Simulation summary

crystal & case & functional & r(Zr-N), leaving ligand, reactant geometry [Å] & sum of Wiberg-Mayer bond orders to the leaving ligand & relaxed force constant of the dissociating bond [N/m] & atoms-in-molecules (AIM) charge on the leaving ligand in the reactant [e] & vertical bond dissociation energy, electronic energy only [kJ mol⁻¹] \\
\hline
gas-phase reaction Zr(NMe2)3(NSi2H6) → Zr(NMe2)3 + NSi2H6 & NSi2H6: disilylamido & PBE0-D3(BJ) & 2.117 & 0.73 & 201 & -0.70 & 492 \\
gas-phase reaction ZrCl3(NHEt) → ZrCl3 + NHEt & - & PBE0-D3(BJ) & 1.974 & 1.17 & 357 & -0.46 & 424 \\
gas-phase reaction ZrCl4(NMe3) → ZrCl4 + NMe3 & - & PBE0-D3(BJ) & 2.501 & 0.28 & 67 & 0.07 & 147 \\
the gas-phase reaction Zr(NMe2)3(NEt2) → Zr(NMe2)3 + NEt2 & - & PBE0-D3(BJ) & 2.051 & 0.94 & 272 & -0.59 & 399 \\
gas-phase reaction Zr(NH2)(OMe)3 → Zr(OMe)3 + NH2 & - & PBE0-D3(BJ) & 2.052 & 0.98 & 287 & -0.63 & 432 \\
the gas-phase reaction Zr(NHtBu)(NMe2)3 → Zr(NMe2)3 + NHtBu & - & PBE0-D3(BJ) & 2.055 & 0.99 & 269 & -0.60 & 421 \\
gas-phase reaction ZrF4(NHMe2) → ZrF4 + HNMe2 & - & PBE0-D3(BJ) & 2.442 & 0.28 & 84 & 0.10 & 136 \\
gas-phase reaction Zr(NH2)2(NMe2)2 → Zr(NH2)2(NMe2) + NMe2 & - & PBE0-D3(BJ) & 2.043 & 0.95 & 273 & -0.59 & 387 \\
gas-phase reaction Zr(NMe2)2(OiPr)2 → Zr(NMe2)(OiPr)2 + NMe2 & - & PBE0-D3(BJ) & 2.050 & 0.92 & 283 & -0.61 & 383 \\